Computed values

Cl₆CsLiMn (P312) | r2SCAN+U+rVV10 | Mn magnetic moment 3.16 Bohr magnetons | Cl magnetic moment -0.05 Bohr magnetons
CrMoV₂ (Imm2) | DFT (r2SCAN) | Mo magnetic moment 0.05 Bohr magnetons | Cr magnetic moment -1.15 Bohr magnetons
Ni5Pt (Cm) | DFT (r2SCAN) | Pt magnetic moment 0.32 Bohr magnetons
K₄La₃NpSe₈ (R3̄m) | r2SCAN+rVV10 | Np magnetic moment 3.74 Bohr magnetons
MoNi2Pt9 (P4/mmm) | DFT (r2SCAN) | Mo magnetic moment 0.42 Bohr magnetons | Ni magnetic moment 1.19 Bohr magnetons
ZrMnAu6 (C2/m) | DFT (r2SCAN) | Mn magnetic moment 4.36 Bohr magnetons
Au₃Cr (Pm3̄m) | DFT (r2SCAN) | Cr magnetic moment 3.93 Bohr magnetons | Au magnetic moment 0.12 Bohr magnetons
GaIrMg₂Sr (P4/mmm) | DFT (r2SCAN) | Sr magnetic moment 0.06 Bohr magnetons | Ir magnetic moment 0.04 Bohr magnetons